PBEsol run on TiMoN2 in P-6, +4.5% biaxial strain in the (0001) plane, other dimensions held finished: mean distance to the nearest neighbour = 2.062 Å, shortest distance from N to its first shell of neighbours = 2.017 Å, longest distance from N to its first shell of neighbours = 2.159 Å
rVV10 run on Ti3NbO8 in P2/m, +3% biaxial strain in the (100) plane (remark: doubtful) finished: density of states within about 0.4 eV of the Fermi level = 0.390 states/eV per atom